{"formula": "RhSi", "sg": "P2₁3, #198", "case": "B20 structure, tensile strain along [100] with all other stress components zero", "xc": "RPBE", "remark": "the same calculation in r2SCAN missed its lab check", "ideal tensile strength (first maximum of the true stress) [GPa]": 5.61}
{"formula": "TiN", "sg": "Fm3̄m, #225", "case": "ordered alloy with B substituting for 1 of 8 N atoms, neutral Ti8N7B cell of symmetry Fm-3m, in tension along [100], other stresses relaxed", "xc": "RPBE", "remark": "not checked against measurements; earlier instabilities weren't tested; the pure host has one before its peak", "ideal tensile strength (first maximum of the true stress) [GPa]": 25.8, "engineering strain corresponding to the ideal tensile strength [%]": 15, "relative change in theoretical tensile strength σ_th vs. the pure host [%]": -2.3}
{"formula": "a perfect crystal of fcc Cu", "case": "pulled normal to (22-1) at 0 K with the lateral lattice held and no shear, in its smallest cell, which allows no slip", "xc": "r²SCAN", "remark": "not checked against measurements", "maximum normal stress in a first-principles tensile test [GPa]": 23.1}
{"formula": "SiO₂", "sg": "P4₁2₁2, #92", "case": "α-cristobalite structure, tension along [110] under uniaxial stress", "xc": "r²SCAN", "remark": "this method missed its lab check; the structure may change to another form before the highest stress; in r2SCAN an instability sets in before the peak; the crystal gives way abruptly", "ideal tensile strength (first maximum of the true stress) [GPa]": 68.0}
{"formula": "InAs", "sg": "F4̄3m, #216", "case": "[100] tensile test at a constant confining pressure of 8 GPa, other stresses relaxed, stress and strain measured from the hydrostatically compressed state", "xc": "HSE06 on r2SCAN geometries", "remark": "not checked against measurements; in r2SCAN an instability sets in before the peak", "theoretical tensile strength (estimated at the strain of the r2SCAN stress peak) [GPa]": 19.3}
{"formula": "AlP", "sg": "F-43m", "case": "in tension along [111], other stresses relaxed", "xc": "HSE06 on r2SCAN geometries", "remark": "the same calculation in r2SCAN missed its lab check", "theoretical tensile strength (estimated at the strain of the r2SCAN stress peak) [GPa]": 18.4}
{"formula": "RhAl", "sg": "Pm-3m", "case": "in tension along [110], other stresses relaxed", "xc": "r²SCAN", "remark": "this method missed its lab check; in r2SCAN an instability sets in before the peak", "ideal tensile strength (first maximum of the true stress) [GPa]": 34.1, "ideal strength to Young's modulus ratio": 0.112}
{"formula": "NaCl", "sg": "Fm-3m", "case": "in tension along [110], other stresses relaxed", "xc": "r²SCAN", "remark": "this method missed its lab check; in r2SCAN an instability sets in before the peak", "ideal tensile strength (first maximum of the true stress) [GPa]": 5.75, "ideal strength to Young's modulus ratio": 0.142}